LiTlO2 [I41/amd] was studied in HSE06, where its formation energy from the elements equals -1.07 eV per atom.
Within r2SCAN, trigonal KRhSn2S6 [No. 162] is found to have a formation energy from the elements of -0.81 eV per atom.
hexagonal ZnHfN2 [No. 186] was studied in r2SCAN+rVV10, where its formation energy from the elements equals -1.23 eV per atom.
tetragonal La4Sc3O10 [No. 139] was studied in PBE, where its formation energy from the elements equals -3.28 eV per atom.
tetragonal AgCd2GaO4 [No. 121] was studied in HSE06, where its formation energy from the elements equals -1.13 eV per atom.
trigonal Mn(CN2)2 [No. 164] was studied in r2SCAN+rVV10, where its formation energy from the elements equals 0.28 eV per atom.
Within PBE, orthorhombic LuYAl2O6 [No. 31] is found to have a formation energy from the elements of -3.27 eV per atom.
hexagonal NpRh3Sn2 [No. 191] was studied in PBE, where its formation energy from the elements equals -0.29 eV per atom.
Within r2SCAN, orthorhombic BaPbAu2Cl4F2 [No. 35] is found to have a formation energy from the elements of -1.78 eV per atom.
TlBiO2 [P-4] was studied in r2SCAN+rVV10, where its formation energy from the elements equals -1.10 eV per atom.
Within r2SCAN, monoclinic Li2PdO3 [No. 12] is found to have a formation energy from the elements of -1.44 eV per atom.
Within r2SCAN, hexagonal Li2AgB2 [No. 187] is found to have a formation energy from the elements of -0.10 eV per atom.